C4H10N4O2 (P-1) was studied in LDA (remark: doubtful), where its directional harmonic mean hole mass ⟨1/m_h*⟩⁻¹ equals 6.239 m₀.